Calculated properties

Bi3C2Hf4Tl (space group P-3m1, No. 164) | r2SCAN meta-GGA | atomic volume: 22.9 Å3/atom